Nb2N (P-31m), Rh migration by the interstitial mechanism; DFT-r2SCAN (remark: not checked against measurements; a lower, disordered structure isn't counted); barrier to migration parallel to the (001) plane: 0.76 eV; Em (3D): 1.81 eV; dissolution energy of Rh at the rate-limiting saddle point (reference: bulk rhodium): 5.89 eV
TiN (Fm-3m), Be migration by the vacancy mechanism, on N's site, paired with a vacancy of N; DFT-r2SCAN (remark: not checked against measurements; activation energies built on it missed their lab check); Em (3D): 2.46 eV; peak energy of the highest impurity–vacancy exchange step, measured from the most strongly bound impurity–vacancy pair: 2.30 eV
RuTi (Pm-3m), Ca migration by the vacancy mechanism, on Ti's site, paired with a vacancy of Ti; PBEsol on r2SCAN geometries (remark: not checked against measurements; an upper bound; activation energies built on it missed their lab check); Em (3D): 2.59 eV; peak energy of the highest impurity–vacancy exchange step, measured from the most strongly bound impurity–vacancy pair: 1.43 eV
orthorhombic TiSi₂ (Cmcm), W diffusion via vacancies, substituting for Ti, with an Ti vacancy partner, cell setting a < c < b; optB86b-vdW on r2SCAN geometries (remark: not checked against measurements; an upper bound; activation energies built on it missed their lab check); migration energy along [100]: 5.28 eV; upper-bound migration barrier for diffusion in the (010) plane: 5.38 eV; Em (3D), upper bound: 6.80 eV; peak energy of the highest impurity–vacancy exchange step, measured from the most strongly bound impurity–vacancy pair: 4.27 eV
diffusion of the interstitial O in bulk RuAl; DFT-r2SCAN (remark: this method missed its lab check); migration energy: 1.60 eV
Ti3SiC2 (P63/mmc), V migration by the vacancy mechanism, on Si's site, paired with a vacancy of Si; RPBE on r2SCAN geometries (remark: not checked against measurements; activation energies built on it missed their lab check); barrier to migration parallel to the (001) plane: 0.95 eV; peak energy of the highest impurity–vacancy exchange step, measured from the most strongly bound impurity–vacancy pair: 0.95 eV
hexagonal Zr (P6₃/mmc), Nb diffusion via vacancies, occupying the Zr lattice site, associated with a missing Zr atom; DFT-r2SCAN (remark: not checked against measurements); barrier to migration parallel to the (001) plane: 0.74 eV; Em (3D), upper bound: 0.86 eV; peak energy of the highest impurity–vacancy exchange step, measured from the most strongly bound impurity–vacancy pair: 0.74 eV; solute–vacancy binding enthalpy at 0 K (positive when the pair is bound): 0.10 eV
Mo3Al (Pm-3n), Be migration by the vacancy mechanism, starting from Be on Mo's site and a vacancy of Mo, whose lowest pair has Be moved to Al's site; RPBE on r2SCAN geometries (remark: not checked against measurements; an upper bound; activation energies built on it missed their lab check); Em (3D): 2.57 eV; peak energy of the highest impurity–vacancy exchange step, measured from the most strongly bound impurity–vacancy pair: 2.00 eV
Ta2C (P-3m1), Pd migration by the vacancy mechanism, on Ta's site, paired with a vacancy of Ta; PBEsol on r2SCAN geometries (remark: not checked against measurements; activation energies built on it missed their lab check); barrier to migration parallel to the (001) plane: 2.94 eV; Em (3D), upper bound: 4.84 eV; peak energy of the highest impurity–vacancy exchange step, measured from the most strongly bound impurity–vacancy pair: 2.58 eV
O-vacancy hopping along the (100) twin boundary in monoclinic ZrO₂, charge state 0; DD-PBE0 (remark: the same calculation in r2SCAN missed its lab check; not relaxed in its magnetic state); migration barrier along [001]: 1.56 eV
cubic AlSc (Pm-3m), Ge diffusion via vacancies, starting from an Ge_Sc–V_Sc pair, whose minimum-energy arrangement puts Ge on the Al sublattice; optB86b-vdW on r2SCAN geometries (remark: not checked against measurements; an upper bound; activation energies built on it missed their lab check); Em (3D): 1.29 eV; peak energy of the highest impurity–vacancy exchange step, measured from the most strongly bound impurity–vacancy pair: 0.99 eV
diffusion of the pair of substitutional As and a vacancy on Si sites in bulk tetragonal WSi2; DFT-r2SCAN (remark: this method missed its lab check); migration energy: 1.00 eV